First-principles data

With MACE-MPA-0 (machine-learned potential), we obtain for LiInFe4O8 (F-43m) (remark: not the ground state; without LO-TO splitting) a highest zone-center phonon frequency of 614 cm⁻¹.